First-principles data

r2SCAN meta-GGA predicts that sodium aluminate (space group Fd-3m, #227) (gap: own, wavelength: 800, thickness: 500) has a birefringence at 800 nm of 0.000.